Computed values

Compound, Space group, Method, Result
orthorhombic Cr3Zr2Si, "Cmcm, #63", DFT-r2SCAN, magnetization M 0.42 μB per atom
orthorhombic Ru2NaO4, "Pnma, #62", DFT-r2SCAN, log-log slope of magnetic moment versus volume 0.55; bulk modulus 174 GPa
monoclinic Y6Sb5Se, "C2/m, #12", r2SCAN+rVV10, orbital-resolved DOS at EF for Y 4d (eV⁻¹ per Y atom) 0.30; orbital-resolved DOS at EF for Sb 5s (eV⁻¹ per Sb atom) 0.001; orbital-resolved DOS at EF for Sb 5p (eV⁻¹ per Sb atom) 0.061; orbital-resolved DOS at EF for Se 4p (eV⁻¹ per Se atom) 0.035
monoclinic Au2Cu3La2, "C2/m, #12", DFT-r2SCAN, "plasma energy ħω_p 3.73 eV; √⟨v_F²⟩ 4.70 ×10⁵ m/s; product of electrical resistivity ρ and carrier mean free path λ 17.8 ×10⁻¹⁶ Ω m²; ωp,min 3.24 eV; maximum Drude plasma frequency 3.98 eV; ρ0λ along the best axis 15.6 ×10⁻¹⁶ Ω m²"
TlCrGeCl6, P312, r2SCAN+U+rVV10, electron eff. mass (ab plane) 5.8 m_e; me* along c 4.7 m_e
tetragonal ZnRu5V4, "P4/mmm, #123", DFT-r2SCAN, σ_abs/V for a small spherical nanoparticle in water at λ = 400–700 nm 6.6 μm²/μm³; σ_abs/V for a small spherical nanoparticle in water at λ = 700–1350 nm 2.7 μm²/μm³
orthorhombic In3Cu2Ca, "Cmcm, #63", DFT-r2SCAN, width of the hyperbolic region 0.00 eV; avg. Im ε_inter for λ from 800 to 2500 nm 39
Zr3CNS, P-3m1, DFT-r2SCAN, Vzz(C) 0.71 ×10²¹ V/m²; carbon electric field gradient (EFG) asymmetry parameter 0.00; Vzz(N) -0.45 ×10²¹ V/m²; nitrogen electric field gradient (EFG) asymmetry parameter 0.00; abs(CQ) for N 0.220 MHz; position of the highest-frequency peak in the nitrogen NQR spectrum 0.165 MHz
monoclinic Pu2SrRb3O9, "Cm, #8", r2SCAN shifted to the HSE06 gap, long-wavelength refractive index 2.10; ε∞ 4.41; real part of the complex refractive index at 589 nm 2.23; static electronic birefringence 0.059; refractive-index anisotropy at 589 nm 0.072; optical absorption edge at 1 μm⁻¹ (direct transitions only) 2.45 eV
hexagonal Sn2Pd3Y, "P63/mmc, #194", DFT-r2SCAN, ρλ figure of merit along the worst transport axis 13.4 ×10⁻¹⁶ Ω m²
tetragonal CrTa3, "P4/mmm, #123", DFT-r2SCAN, real part of the dielectric function at 633 nm -0.72; imaginary permittivity ε″ at 633 nm 19
monoclinic PtCu2Y2SrBa2O10, "C2/m, #12", DFT-r2SCAN, NN Cu–O separation 1.93 Å; NN Pt–O separation 2.01 Å; NN Y–O separation 2.25 Å; NN Ba–O separation 2.48 Å; NN Sr–O separation 2.61 Å